Simulation summary

formula  case  theory  remark  result
wet-etch step in which water, helped by NH3, breaks the Si-Si bond of SiH(OH)-Si on an edge of a ten-atom silicon cluster terminated by H (cluster model of the (100) Si face)  3 extra explicit H2O, [etchant] = 1 M, associative alternative to the lowest pathway found  LC-ωPBE-D3(BJ)/SMD//B3LYP-D4  this method missed its lab check; the vibrations don't confirm a saddle  Δ‡G at 25 °C (greatest increase from the reactants or any preceding local minimum) 56.0 kJ mol⁻¹
Ge–Ge bond scission by OH⁻ in water for the germanium model cluster Ge(GeH3)(OH)F–GeH3  plus 3 explicit H2O, etchant conc. 1 M, proceeding associatively  ωB97M-V/SMD//B3LYP-D4  this method missed its lab check; ωB97M-V's barriers for Ge and SiGe are far above those from measured etch rates  Δ‡G at 25 °C (greatest increase from the reactants or any preceding local minimum) 80.0 kJ mol⁻¹; common logarithm of the transition-state theory (TST) rate per bond per second in 1 molar etchant at 25 °C -1.2; log10 k_Eyring (second order, per bond, k in L mol⁻¹ s⁻¹, dilute limit, 25 °C) 1.1
H3PO4-mediated Si–N bond cleavage in the SiF3-NHSiH3 cluster model of SiN_x in water  no further explicit solvent waters, etchant at 1 M, associative pathway  DLPNO-CCSD(T)/CBS//B3LYP-D4 plus ωB97M-V/SMD solvation  this method missed its lab check; ωB97M-V's Si-N barriers are far below those from measured etch rates  Δ‡G at 25 °C (greatest increase from the reactants or any preceding local minimum) 38.2 kJ mol⁻¹; common logarithm of the transition-state theory (TST) rate per bond per second in 1 molar etchant at 25 °C 6.1
the aqueous cleavage of the Ge-O bond of GeF3-OSi(OH)3 (a cluster model of a silicate of Ge) by HF2⁻  3 further explicit waters, etchant at 1 mol/L, associative path  LC-ωPBE-D3(BJ)/SMD//B3LYP-D4  this method missed its lab check  Δ‡G at 25 °C (greatest increase from the reactants or any preceding local minimum) 36.5 kJ mol⁻¹; common logarithm of the transition-state theory (TST) rate per bond per second in 1 molar etchant at 25 °C 6.4
H3PO4-aided breaking of the Si-Si bond by H2O under aqueous conditions in silicon modeled as the cluster SiHF2-SiH3  plus 3 explicit H2O, etchant conc. 1 M, proceeding associatively  LC-ωPBE-D3(BJ)/SMD//B3LYP-D4  this method missed its lab check  Δ‡G at 25 °C (greatest increase from the reactants or any preceding local minimum) 110.9 kJ mol⁻¹; common logarithm of the transition-state theory (TST) rate per bond per second in 1 molar etchant at 25 °C -6.6
reaction of the F⁻ anion with SiF3–OSiH3 (model compound for SiO2) that cleaves the Si–O linkage in water  plus 2 explicit H2O, etchant conc. 1 M, proceeding associatively  r²SCAN-D4/SMD//B3LYP-D4  this method missed its lab check  Δ‡G at 25 °C (greatest increase from the reactants or any preceding local minimum) 36.9 kJ mol⁻¹; common logarithm of the transition-state theory (TST) rate per bond per second in 1 molar etchant at 25 °C 6.3
Si(OSiH3)F2–OSiH3 + H2O (aqueous Si–O cleavage, SiO2 cluster model)  associative route in pure H₂O, 4 explicit waters in addition to the reactants  r²SCAN-D4/SMD//B3LYP-D4  this method missed its lab check  Δ‡G at 25 °C (greatest increase from the reactants or any preceding local minimum) 42.5 kJ mol⁻¹; log10 of the reaction rate per bond in 1/s from the Eyring equation for pure water at 25 °C 5.3
the aqueous cleavage of the Si-O bond of Si(CH2CH2CF3)(OH)2-OSiH3 (a cluster model of a low-k film or a silane's monolayer) by OH⁻  3 further explicit waters, etchant at 1 mol/L, associative path  r²SCAN-D4/SMD//B3LYP-D4  this method missed its lab check  Δ‡G at 25 °C (greatest increase from the reactants or any preceding local minimum) 54.3 kJ mol⁻¹; common logarithm of the transition-state theory (TST) rate per bond per second in 1 molar etchant at 25 °C 3.3
the aqueous oxidation of the Ge-Si bond of GeH2F-SiH3 (a cluster model of SiGe) by HO2⁻  3 further explicit waters, etchant at 1 mol/L, an alternative to the lowest path found, multistep oxidation  ωB97M-V/C-PCM//B3LYP-D4  this method missed its lab check; rough, as a constrained structure stands in for a saddle; the vibrations don't confirm a saddle; ωB97M-V's barriers for Ge and SiGe are far above those from measured etch rates  Δ‡G at 25 °C (greatest increase from the reactants or any preceding local minimum) 45.3 kJ mol⁻¹
Si–Si bond cleavage by aqueous NH2O⁻ at the (111)-like SiF-Si corner site of the H-terminated Si10 cage cluster  3 extra explicit H2O, [etchant] = 1 M, associative alternative to the lowest pathway found  r²SCAN-D4/SMD//B3LYP-D4  this method missed its lab check; rough, as a constrained structure stands in for a saddle  Δ‡G at 25 °C (greatest increase from the reactants or any preceding local minimum) 49.1 kJ mol⁻¹
cleavage of the Zn–O bond of the Zn(OH)(H2O)2–OSn(OH)3 cluster by H3PO4 in aqueous solution (model of In, Ga, Zn or Sn oxide, e.g. IGZO or ITO)  3 additional explicit H₂O, etchant at 1 mol L⁻¹, path starting with binding of the new group at the metal center  PBE0-D3(BJ)/SMD//B3LYP-D4  this method missed its lab check; the metal has fewer neighbors than in many solids, so may react far more easily than its film; the metal may hold too few waters; ωB97M-V's barriers on metals are below measured ones; forms with a further bridge, which can be much lower, were left out  Δ‡G at 25 °C (greatest increase from the reactants or any preceding local minimum) 17.4 kJ mol⁻¹; common logarithm of the transition-state theory (TST) rate per bond per second in 1 molar etchant at 25 °C 9.7
oxidation of the Si–H bond in the silicon cluster model Si(SiH3)3–H by aqueous H2O2  microsolvated with 1 extra H2O, 1 mol·L⁻¹ etchant, oxidation in several steps  ωB97M-V/C-PCM//B3LYP-D4  this method missed its lab check  Δ‡G at 25 °C (greatest increase from the reactants or any preceding local minimum) 164.5 kJ mol⁻¹; common logarithm of the transition-state theory (TST) rate per bond per second in 1 molar etchant at 25 °C -16.0
Ge–Ge bond scission by OH⁻ in water for the germanium model cluster Ge(GeH3)(OH)2–GeH3  with 1 more explicit water and 1 M etchant, adduct-forming associative path  PBE0-D3(BJ)/SMD//B3LYP-D4  this method missed its lab check; with so few waters the barrier may be far off; ωB97M-V's barriers for Ge and SiGe are far above those from measured etch rates  Δ‡G at 25 °C (greatest increase from the reactants or any preceding local minimum) 60.7 kJ mol⁻¹; common logarithm of the transition-state theory (TST) rate per bond per second in 1 molar etchant at 25 °C 2.2
reaction of the SiO2 model cluster Si(OSiH3)(OH)F-OSiH3 with OH⁻ and N(CH3)4⁺ in water that breaks the Si–O bond  3 more waters included explicitly, 1 mol dm⁻³ etchant with its components already associated, proceeds associatively  r²SCAN-D4/SMD//B3LYP-D4  this method missed its lab check  Δ‡G at 25 °C (greatest increase from the reactants or any preceding local minimum) 55.5 kJ mol⁻¹; log10 of the pseudo-first-order Eyring rate constant per bond in s⁻¹ at 25 °C and 1 mol/L preassociated etchant 3.1
the aqueous cleavage of the Ti-N bond of Ti(OH)3-NH2 (a cluster model of the oxidised surface of a nitride of Ti) by HCl  3 further explicit waters, etchant at 1 mol/L, its parts already together, a path on which the metal first binds the new group  LC-ωPBE-D3(BJ)/SMD//B3LYP-D4  this method missed its lab check; the metal has fewer neighbors than in many solids, so may react far more easily than its film; the metal may hold too few waters; ωB97M-V's barriers on metals are below measured ones  Δ‡G at 25 °C (greatest increase from the reactants or any preceding local minimum) 45.3 kJ mol⁻¹; log10 of the pseudo-first-order Eyring rate constant per bond in s⁻¹ at 25 °C and 1 mol/L preassociated etchant 4.8
HF-induced splitting of Ge(OH)-OGeOH (GeO model cluster) at its Ge–O bond under aqueous conditions  plus 3 explicit H2O, etchant conc. 1 M, proceeding associatively  ωB97M-V/SMD//B3LYP-D4  this method missed its lab check; rough, as its top isn't a saddle  Δ‡G at 25 °C (greatest increase from the reactants or any preceding local minimum) 26.8 kJ mol⁻¹; common logarithm of the transition-state theory (TST) rate per bond per second in 1 molar etchant at 25 °C 8.1; log10 k_Eyring (second order, per bond, k in L mol⁻¹ s⁻¹, dilute limit, 25 °C) 8.1
the aqueous cleavage of the B-O bond of B(OH)2-OSi(OH)3 (a cluster model of borosilicate glass) by H3PO4  6 further explicit waters, etchant at 1 mol/L, an alternative to the lowest path found, associative path  LC-ωPBE-D3(BJ)/SMD//B3LYP-D4  this method missed its lab check  Δ‡G at 25 °C (greatest increase from the reactants or any preceding local minimum) 63.0 kJ mol⁻¹
Ge-Ge bond-breaking step in germanium etching by aqueous F⁻ (cluster model GeH2(GeH3)-GeH3)  no added explicit water, 1 mol L⁻¹ etchant, direct reaction path bypassing any adduct  r²SCAN-D4/SMD//B3LYP-D4  this method missed its lab check; rough, as its top isn't a saddle; with so few waters the barrier may be far off; ωB97M-V's barriers for Ge and SiGe are far above those from measured etch rates  Δ‡G at 25 °C (greatest increase from the reactants or any preceding local minimum) 57.2 kJ mol⁻¹; common logarithm of the transition-state theory (TST) rate per bond per second in 1 molar etchant at 25 °C 2.8
aqueous HO2⁻ oxidizing the Si-Si bond of the silicon model cluster SiH3-SiH3  1 M etchant, +2 explicit H2O, multi-step oxidation  r²SCAN-D4/SMD//B3LYP-D4  this method missed its lab check  Δ‡G at 25 °C (greatest increase from the reactants or any preceding local minimum) 29.3 kJ mol⁻¹; common logarithm of the transition-state theory (TST) rate per bond per second in 1 molar etchant at 25 °C 7.7
aqueous cleavage of the Si-C bond of SiF3-CH2NH2 (a cluster model of a low-k film, as made or after a plasma) by HF  plus 3 explicit H2O, etchant conc. 1 M, proceeding associatively  DLPNO-CCSD(T)/CBS//B3LYP-D4 plus ωB97M-V/SMD solvation  this method missed its lab check  largest free energy barrier at 25 °C measured from the reactants or any preceding on- or off-pathway minimum 125.5 kJ mol⁻¹; common logarithm of the transition-state theory (TST) rate per bond per second in 1 molar etchant at 25 °C -9.2
Ge–Ge bond scission by OH⁻ in water for the germanium model cluster GeH2(GeH3)–GeH3  direct mechanism with no adduct intermediate, 4 additional explicit waters, etchant concentration 1 mol/L  PBE0-D3(BJ)/SMD//B3LYP-D4  this method missed its lab check; ωB97M-V's barriers for Ge and SiGe are far above those from measured etch rates  Δ‡G at 25 °C (greatest increase from the reactants or any preceding local minimum) 105.9 kJ mol⁻¹; common logarithm of the transition-state theory (TST) rate per bond per second in 1 molar etchant at 25 °C -5.8
aqueous-phase oxidation of the Ge-H bond in the GeH(GeH3)(OH)-H cluster model of Ge by the HO2⁻ anion  etchant conc. 1 M, 3 added explicit waters, alternate to the lowest path located, single-step oxidation mechanism  ωB97M-V/SMD//B3LYP-D4  this method missed its lab check; probably too high, as this functional overestimates saddles with a long O-O bond; ωB97M-V's barriers for Ge and SiGe are far above those from measured etch rates  Δ‡G at 25 °C (greatest increase from the reactants or any preceding local minimum) 112.8 kJ mol⁻¹
aqueous cleavage of the Ge-Ge bond of GeH-Ge at a corner of a ten-atom cage cut from germanium and capped with H, as on a (111) face (a cluster model of germanium) by HF  explicit solvation by 3 extra waters, 1 molar etchant, dissociative channel  PBE0-D3(BJ)/SMD//B3LYP-D4  this method missed its lab check; ωB97M-V's barriers for Ge and SiGe are far above those from measured etch rates  Δ‡G at 25 °C (greatest increase from the reactants or any preceding local minimum) 178.4 kJ mol⁻¹; common logarithm of the transition-state theory (TST) rate per bond per second in 1 molar etchant at 25 °C -18.5
the aqueous cleavage of the Si-Si bond of SiH(OH)-Si on an edge of a ten-atom cage cut from silicon and capped with H, as on a (100) face (a cluster model of silicon) by F⁻ with NH4⁺  3 further explicit waters, etchant at 1 mol/L, its parts already together, associative path  PBE0-D3(BJ)/SMD//B3LYP-D4  this method missed its lab check; B3LYP-D4 and ωB97M-V disagree, so the saddle may be misplaced  Δ‡G at 25 °C (greatest increase from the reactants or any preceding local minimum) 49.3 kJ mol⁻¹; log10 of the pseudo-first-order Eyring rate constant per bond in s⁻¹ at 25 °C and 1 mol/L preassociated etchant 4.2